Simulation summary

| formula | space group | case | functional | remark | result |
|---|---|---|---|---|---|
| 4H-SiC | P63mc | B on C's site next to P on C's site, 4H polytype, charge +1, spin 1/2, on the quasi-cubic site of C and the quasi-cubic site of C, about C1 symmetry, nucleus: Si with 3 C at 1.87 to 1.88 Å and 1 B at 2.01 Å, 2.01 Å from the atom with the most spin | DD-PBE0 on HSE06 geometries | - | Voronoi spin population of the atom 0.103 electrons |
| baddeleyite-type hafnium(IV) oxide | - | Li_{i}–Y_{Hf}, charge -1, spin 1/2, about C1 symmetry, nucleus: Hf with 7 O at 2.05 to 2.23 Å, 3.31 Å from the atom with the most spin | HSE | this charge is never the stable one | Voronoi spin population of the atom 0.030 electrons; PAW-sphere s spin population of the atom 0.001 electrons; atomic d spin population ρd (PAW sphere) 0.029 electrons |
| gallium monoarsenide (GaAs) | - | V_{Ga}–Si_{As}, charge -1, spin 1/2, about Cs symmetry, nucleus: Ga with 4 As at 2.45 to 2.47 Å, 2.46 Å from the atom with the most spin, mean of 2 alike | DD-PBE0 on HSE06 geometries | this charge is never the stable one | Voronoi spin population of the atom 0.021 electrons |
| A-type lanthanum sesquioxide | - | H_{i}–N_{O}, charge -1, spin 1/2, on the O site with 6 La at a mean 2.73 Å, about C3v symmetry, nucleus: La with 7 O at 2.33 to 2.75 Å, 5.87 Å from the atom with the most spin, mean of 3 alike | r2SCAN on HSE06 geometries | this charge is never the stable one | Voronoi spin population of the atom 0.005 electrons |